Relaxed structures from a DFT study of Ti on In's site next to interstitial O in In2O3 (Ia-3)

They can include metastable forms, forms that only their symmetry keeps from distorting, and reference structures, such as a clean host or a free molecule. Many lattices were held, and may come from another functional. Learned potentials proposed many of the starting structures, and made any amorphous part.

A supercell with the defect (31 In, 49 O and 1 Ti atoms, charge +1), relaxed in r2SCAN:
81
Lattice="0 10.157 0 0 0 -10.157 -10.157 0 0" pbc="T T T"
In -0.019 0.098 -10.068
In -7.46 7.87 -10.021
O -6.511 1.342 -9.185
O -3.639 3.74 -9.188
O -1.417 8.838 -9.186
O -8.708 6.392 -9.143
O -1.006 1.469 -8.788
O -9.191 3.643 -8.829
O -1.332 6.063 -8.798
O -4.098 6.508 -8.806
O -5.986 8.757 -8.766
O -8.783 9.17 -8.83
O -3.742 0.975 -8.734
O -6.406 4.109 -8.731
In -5.077 2.541 -7.957
In -10.151 7.617 -7.973
In -7.267 0.007 -7.617
In -2.214 0.007 -7.605
In -7.951 5.053 -7.608
In -2.874 5.085 -7.632
In -10.153 2.543 -7.263
In -5.058 7.606 -7.238
O -8.824 0.94 -6.513
O -1.343 4.118 -6.516
O -6.42 6.051 -6.493
O -3.735 9.184 -6.485
O -6.043 1.427 -6.413
O -4.11 3.658 -6.422
O -9.19 6.501 -6.415
O -0.967 8.73 -6.427
O -1.418 1.329 -6.025
O -8.73 3.726 -6.043
O -3.633 6.403 -6.019
O -6.52 8.824 -6.028
In -5.072 0.001 -5.074
In -7.613 2.187 -5.085
In -2.55 2.877 -5.088
In -5.094 5.07 -5.078
In -0.003 5.061 -5.104
In -7.638 7.283 -5.08
In -2.539 7.956 -5.082
In -0.004 10.127 -5.07
O -3.636 1.325 -4.1
O -6.527 3.747 -4.104
O -1.344 6.466 -4.087
O -8.816 8.735 -4.051
O -0.974 3.66 -3.75
O -6.415 0.965 -3.658
O -9.196 1.408 -3.75
O -3.746 4.114 -3.661
O -6.097 6.51 -3.729
O -4.101 8.726 -3.73
O -8.938 6.09 -3.619
O -1.293 9.036 -3.606
In -5.08 2.54 -2.884
Ti -0.045 7.511 -2.947
In -7.959 0.011 -2.571
In -2.202 5.066 -2.554
In -7.29 5.101 -2.534
In -2.857 10.133 -2.534
In -0.001 2.544 -2.208
In -5.09 7.624 -2.196
O -8.831 7.74 -1.555
O -9.681 8.928 -1.611
O -0.95 6.586 -1.483
O -1.34 0.986 -1.425
O -8.813 4.115 -1.439
O -3.7 6.059 -1.43
O -6.492 9.193 -1.383
O -4.104 1.427 -1.35
O -6.049 3.649 -1.345
O -8.734 1.321 -0.972
O -1.41 3.772 -0.976
O -6.428 6.388 -0.95
O -3.683 8.826 -0.966
In -5.087 0.031 -0.01
In -2.55 2.215 -0.015
In -7.611 2.886 -0.002
In -10.13 5.107 -0.029
In -5.04 5.053 -0.006
In -2.541 7.301 -0.015

A supercell with the defect (31 In, 49 O and 1 Ti atoms, charge +1), relaxed in HSE06:
81
Lattice="0 10.157 0 0 0 -10.157 -10.157 0 0" pbc="T T T"
In -0.027 0.098 -10.072
In -7.462 7.864 -10.025
O -6.511 1.338 -9.178
O -3.637 3.742 -9.182
O -1.421 8.838 -9.178
O -8.703 6.388 -9.14
O -1.009 1.468 -8.791
O -9.179 3.641 -8.829
O -1.327 6.069 -8.808
O -4.089 6.507 -8.804
O -5.994 8.752 -8.767
O -8.788 9.165 -8.837
O -3.743 0.981 -8.733
O -6.401 4.099 -8.729
In -5.075 2.54 -7.952
In -10.15 7.616 -7.974
In -7.27 0.005 -7.618
In -2.218 0.008 -7.604
In -7.944 5.052 -7.607
In -2.869 5.086 -7.633
In -10.152 2.543 -7.266
In -5.056 7.606 -7.239
O -8.824 0.944 -6.514
O -1.339 4.115 -6.517
O -6.415 6.055 -6.489
O -3.737 9.18 -6.48
O -6.049 1.424 -6.412
O -4.101 3.658 -6.42
O -9.181 6.5 -6.415
O -0.971 8.731 -6.428
O -1.417 1.329 -6.031
O -8.73 3.727 -6.048
O -3.629 6.403 -6.024
O -6.521 8.824 -6.033
In -5.073 0.002 -5.073
In -7.613 2.19 -5.086
In -2.549 2.875 -5.087
In -5.092 5.069 -5.077
In 0.001 5.063 -5.104
In -7.636 7.285 -5.078
In -2.538 7.955 -5.08
In -0.005 10.127 -5.073
O -3.636 1.325 -4.093
O -6.526 3.747 -4.098
O -1.335 6.469 -4.084
O -8.821 8.736 -4.047
O -9.19 1.406 -3.752
O -0.979 3.664 -3.752
O -6.414 0.972 -3.659
O -3.746 4.108 -3.661
O -6.1 6.507 -3.729
O -4.1 8.727 -3.73
O -8.936 6.101 -3.617
O -1.295 9.035 -3.608
In -5.079 2.541 -2.88
Ti -0.044 7.514 -2.946
In -7.958 0.017 -2.572
In -2.202 5.067 -2.554
In -7.289 5.099 -2.532
In -2.859 10.134 -2.533
In -0.002 2.544 -2.211
In -5.09 7.623 -2.197
O -9.684 8.922 -1.613
O -0.954 6.586 -1.493
O -8.86 7.756 -1.538
O -1.346 0.995 -1.425
O -8.812 4.109 -1.439
O -3.698 6.063 -1.428
O -6.499 9.188 -1.382
O -4.104 1.426 -1.345
O -6.054 3.648 -1.341
O -8.74 1.319 -0.978
O -1.407 3.774 -0.983
O -6.421 6.388 -0.954
O -3.69 8.825 -0.972
In -5.09 0.03 -0.008
In -2.552 2.218 -0.015
In -7.61 2.88 -0.001
In -10.126 5.102 -0.029
In -5.038 5.053 -0.003
In -2.541 7.303 -0.017

A supercell with the defect (31 In, 49 O and 1 Ti atoms, charge +1), relaxed in PBEsol:
81
Lattice="0 10.157 0 0 0 -10.157 -10.157 0 0" pbc="T T T"
In -0.018 0.099 -10.065
In -7.46 7.87 -10.02
O -6.51 1.343 -9.183
O -3.639 3.739 -9.186
O -1.415 8.837 -9.182
O -8.709 6.393 -9.143
O -1.008 1.47 -8.787
O -9.188 3.646 -8.828
O -1.332 6.065 -8.799
O -4.095 6.506 -8.807
O -5.983 8.76 -8.767
O -8.782 9.167 -8.829
O -3.74 0.978 -8.737
O -6.406 4.107 -8.733
In -5.076 2.541 -7.959
In -10.151 7.617 -7.973
In -7.265 0.007 -7.617
In -2.213 0.007 -7.604
In -7.951 5.053 -7.608
In -2.873 5.086 -7.632
In -10.152 2.543 -7.261
In -5.057 7.605 -7.237
O -8.822 0.941 -6.51
O -1.343 4.115 -6.515
O -6.421 6.053 -6.49
O -3.733 9.181 -6.482
O -6.044 1.425 -6.415
O -4.106 3.66 -6.424
O -9.186 6.498 -6.414
O -0.969 8.731 -6.427
O -1.414 1.329 -6.026
O -8.731 3.726 -6.044
O -3.634 6.402 -6.021
O -6.517 8.823 -6.032
In -5.07 0.002 -5.075
In -7.612 2.186 -5.086
In -2.55 2.877 -5.089
In -5.096 5.069 -5.079
In -0.003 5.062 -5.102
In -7.638 7.286 -5.078
In -2.537 7.954 -5.08
In -0.004 10.125 -5.068
O -3.635 1.325 -4.097
O -6.527 3.745 -4.101
O -1.343 6.465 -4.081
O -8.818 8.736 -4.045
O -9.194 1.409 -3.751
O -0.978 3.663 -3.75
O -6.413 0.968 -3.661
O -3.747 4.11 -3.665
O -6.099 6.507 -3.731
O -4.1 8.728 -3.73
O -8.941 6.099 -3.614
O -1.29 9.031 -3.603
In -5.079 2.541 -2.885
Ti -0.045 7.511 -2.943
In -7.959 0.015 -2.573
In -2.203 5.066 -2.555
In -7.29 5.1 -2.536
In -2.856 10.132 -2.535
In -0.002 2.543 -2.208
In -5.092 7.625 -2.197
O -9.682 8.928 -1.615
O -0.953 6.584 -1.479
O -8.845 7.743 -1.549
O -1.339 0.985 -1.423
O -4.101 1.424 -1.352
O -8.814 4.112 -1.438
O -3.703 6.061 -1.431
O -6.497 9.189 -1.381
O -6.052 3.651 -1.347
O -8.736 1.321 -0.975
O -1.408 3.77 -0.981
O -6.429 6.389 -0.955
O -3.686 8.824 -0.97
In -5.087 0.032 -0.013
In -2.55 2.214 -0.017
In -7.612 2.887 -0.002
In -10.131 5.107 -0.03
In -5.04 5.053 -0.007
In -2.54 7.299 -0.016

A supercell with the defect (31 In, 49 O and 1 Ti atoms, charge +1), relaxed in RPBE:
81
Lattice="0 10.157 0 0 0 -10.157 -10.157 0 0" pbc="T T T"
In -0.006 0.109 -10.054
In -7.45 7.874 -10.009
O -6.521 1.34 -9.186
O -3.627 3.746 -9.19
O -1.42 8.846 -9.188
O -8.699 6.389 -9.147
O -1.007 1.485 -8.789
O -9.195 3.636 -8.836
O -1.327 6.063 -8.79
O -4.1 6.52 -8.814
O -5.967 8.76 -8.765
O -8.78 9.171 -8.814
O -3.744 0.976 -8.728
O -6.399 4.114 -8.724
In -5.076 2.542 -7.962
In -10.15 7.619 -7.976
In -7.261 0.009 -7.613
In -2.213 0.007 -7.605
In -7.954 5.05 -7.608
In -2.874 5.089 -7.634
In -10.15 2.543 -7.257
In -5.056 7.603 -7.233
O -8.831 0.933 -6.521
O -1.339 4.118 -6.528
O -6.418 6.05 -6.503
O -3.739 9.185 -6.492
O -6.038 1.437 -6.407
O -4.112 3.651 -6.42
O -9.194 6.507 -6.412
O -0.967 8.718 -6.422
O -1.425 1.322 -6.021
O -8.72 3.73 -6.039
O -3.624 6.392 -6.016
O -6.529 8.829 -6.024
In -5.07 0.001 -5.073
In -7.615 2.181 -5.083
In -2.553 2.877 -5.092
In -5.1 5.067 -5.08
In -0.007 5.061 -5.105
In -7.641 7.283 -5.081
In -2.54 7.954 -5.081
In -0.007 10.124 -5.068
O -3.623 1.318 -4.101
O -6.541 3.749 -4.105
O -1.358 6.457 -4.086
O -8.813 8.738 -4.049
O -9.199 1.415 -3.755
O -0.976 3.648 -3.758
O -3.756 4.114 -3.657
O -6.095 6.518 -3.737
O -4.105 8.716 -3.736
O -6.408 0.96 -3.647
O -8.946 6.086 -3.612
O -1.288 9.033 -3.594
In -5.08 2.539 -2.888
Ti -0.049 7.508 -2.943
In -7.961 0.006 -2.572
In -2.205 5.064 -2.559
In -7.29 5.102 -2.538
In -2.852 10.132 -2.536
In -0.001 2.543 -2.208
In -5.093 7.626 -2.195
O -9.691 8.919 -1.599
O -8.819 4.115 -1.45
O -0.956 6.593 -1.475
O -8.829 7.727 -1.549
O -1.328 0.98 -1.43
O -3.708 6.06 -1.444
O -6.488 9.193 -1.385
O -4.101 1.437 -1.35
O -6.047 3.641 -1.343
O -8.719 1.315 -0.972
O -1.418 3.778 -0.977
O -3.674 8.833 -0.966
O -6.437 6.382 -0.95
In -5.085 0.038 -0.014
In -2.548 2.215 -0.019
In -7.61 2.89 -0.003
In -10.13 5.11 -0.033
In -5.036 5.053 -0.01
In -2.539 7.302 -0.017
